DFT-PBE gives La2ScAlO6 (R-3) (+1.6% biaxial strain in the (0001) plane) a calculated energy band gap of 4.17 eV.
GFN1-xTB (tight binding) gives GeSi5N8 (R-3m, no. 166) (+1.5% biaxial strain in the (0001) plane, other dimensions held) a calculated energy band gap of 1.83 eV.
DFT-PBE gives ZrV (Pm-3m, no. 221) (+2.4% uniaxial strain along [001]) a calculated energy band gap of 0.00 eV.
SCAN gives Sc2CuSiN4 (P-6m2) a calculated energy band gap of 0.00 eV.